Computed values

LC-ωPBE-D3(BJ)/SMD//B3LYP-D4 predicts that the aqueous cleavage of the Ti-N bond of Ti(OH)3-NHTi(OH)3 (a cluster model of the oxidised surface of a nitride of Ti) by NH3 (3 further explicit waters, etchant at 1 mol/L, a path on which the metal first binds the new group) (remark: this method missed its lab check; includes the metal's uptake of water; the metal may hold too few waters; forms with a further bridge, which can be much lower, were left out) has a ΔG of the reactant complex vs. separated reactants (25 °C) of -27.1 kJ mol⁻¹, a ΔG_TS1 relative to the sum of the isolated reactants (Ti–N bond making, T = 25 °C) of 21.4 kJ mol⁻¹, a Gibbs free energy of the intermediate (bond intact, new non-water ligand on the metal) relative to the separated reactants at 25 °C of -15.6 kJ mol⁻¹, a ΔG of TS2 vs. separated reactants (Ti–N cleavage, 25 °C) of 1.6 kJ mol⁻¹ and a Gibbs free energy of the product complex relative to the separated reactants at 25 °C of -62.4 kJ mol⁻¹. ωB97M-V/SMD//B3LYP-D4 gives hydrolytic cleavage of the silicon–oxygen bond of the SiO2 model compound Si(OH)F2-OSi(OH)3 by H2O in an aqueous medium (associative pathway in pure water, 3 extra explicit H2O) (remark: this method missed its lab check) a ΔG of the reactant complex vs. separated reactants (25 °C) of -2.0 kJ mol⁻¹, a ΔG_TS1 relative to the sum of the isolated reactants (Si–O bond making, T = 25 °C) of 24.1 kJ mol⁻¹, a free-energy difference at 25 °C (first intermediate, an adduct, minus separated reactants) of 17.1 kJ mol⁻¹, a ΔG(separated reactants → TS2) at 25 °C (H transfer) of 29.7 kJ mol⁻¹, a relative free energy at 25 °C of the adduct formed as the second intermediate, with the sum of the isolated reactants set to zero of 23.3 kJ mol⁻¹ and a TS3 free energy referenced to the free reactants (H transfer, 25 °C) of 35.4 kJ mol⁻¹. LC-ωPBE-D3(BJ)/SMD//B3LYP-D4 gives the aqueous cleavage of the Si-N bond of SiH3-NHSiH3 (a cluster model of hydrogen-rich nitride or polysilazane) by OH⁻ (3 further explicit waters, etchant at 1 mol/L, associative path) (remark: this method missed its lab check) a ΔG of the reactant complex vs. separated reactants (25 °C) of 34.9 kJ mol⁻¹, a ΔG_TS1 relative to the sum of the isolated reactants (Si–O bond making, T = 25 °C) of 48.3 kJ mol⁻¹, a ΔG of the adduct intermediate with respect to the separate reactants at 25 °C of 23.2 kJ mol⁻¹, a Gibbs free energy ΔG at 25 °C of the second transition state, in which the Si–N bond breaks and H is transferred, referenced to infinitely separated reactants of 41.8 kJ mol⁻¹ and a Gibbs free energy of the product complex relative to the separated reactants at 25 °C of -24.3 kJ mol⁻¹. PBE0-D3(BJ)/SMD//B3LYP-D4 gives Si-O cleavage by aqueous HF/HCl in a Si(OSiH3)2F-OSiH3 cluster representing SiO2 (3 extra explicit H2O, [preassociated etchant] = 1 M, associative mechanism) (remark: this method missed its lab check) a ΔG of the reactant complex vs. separated reactants (25 °C) of 29.8 kJ mol⁻¹, a relative Gibbs energy of TS1 (Si-F bond forming and H transfer, 25 °C, separated reactants taken as zero) of 68.1 kJ mol⁻¹, a free-energy difference at 25 °C (first intermediate, an adduct, minus separated reactants) of 55.4 kJ mol⁻¹, a ΔG(separated reactants → TS2) at 25 °C (H transfer) of 55.0 kJ mol⁻¹, a relative free energy at 25 °C of the adduct formed as the second intermediate, with the sum of the isolated reactants set to zero of 52.5 kJ mol⁻¹ and a Gibbs free energy of the product complex relative to the separated reactants at 25 °C of 33.7 kJ mol⁻¹.